First-principles data

| crystal | case | method | remark | result |
|---|---|---|---|---|
| RuO(PhEt) adsorbed on Ru(10-15) | PhEt: ethylbenzene | r2SCAN+rVV10//rev-vdW-DF2 | the same calculation in rev-vdW-DF2 missed its lab check | ΔEf [Ru(s), CH4(g), H2O(g), H2(g) reference] 5.46 eV |
| CH3NH* on Mo(321) | - | RPBE//rev-vdW-DF2 | the same calculation in rev-vdW-DF2 missed its lab check | energy of formation from CH4(g), NH3(g) and H2(g) -0.11 eV |
| Cl interstitial in amorphous InGaZnO4 | at a site where it rests at charge -1 as a chloride ion, with Cl bonded to In at 2.65 Å, Zn at 2.75 Å, Zn at 2.75 Å, In at 2.95 Å, Fermi level at the conduction band minimum, against ½Cl2 | HSE | a learned potential made the glass; not checked against measurements; one site in one model | formation energy in charge state -1 -0.87 eV |